Simulation summary

r2SCAN+rVV10 run on BiOCl(001) [P4/nmm]/BiOBr(001) [P4/nmm] stack finished: work of separation = 0.380 J/m², shortest distance across = 3.64 Å, interface dipole = 0.0913 eV